Compound	Symmetry	System	Functional	Remark	Result
Hg4S3Se	Pmn2_1	-	r2SCAN	doubtful	formation energy from the elements -0.2 eV/atom
Fe5Ni6Ge	-	(001) slab, about 10 Å thick (on the ordered crystal's own axes), with Cr for the outermost Fe	PBEsol	-	nearest-neighbor distance averaged over all atoms 2.446 Å; distance between the outermost atomic planes 9.183 Å; nearest-neighbor distance between a substituted site and the rest of the film 2.501 Å
NiCu2Al2	R-3m	Co-for-Ni substitution, 1 in 7	r2SCAN	-	N(E) within ~0.4 eV of EF 0.490 states/eV per atom; near-EF spin polarization -28.94 %; net spin magnetic moment per cell 4.693 μB; largest single-site spin moment (m_max) 2.036 μB
AmCl3	P6_3/m	(0001) surface, 4.1 Å film	PBEsol+U	doubtful: it includes the strain energy of another functional's geometry	surface formation energy 0.0 J/m^2
SbPS4	C222_1	(110) surface, 5.4 Å film	HISS+SOC	-	ionization energy 7.0 eV
Zr8N3O2	C2/m	(110) surface, 5.5 Å film	HSE06	-	calculated E_gap 0.0 eV
Nb8ReN9	Cm	close pair	r2SCAN	-	N(E) within ~0.4 eV of EF 0.261 states/eV per atom
Y6Bi3TeSe2	C2/m	-	PET-OMat-S (machine-learned potential)	-	bulk modulus B0 59 GPa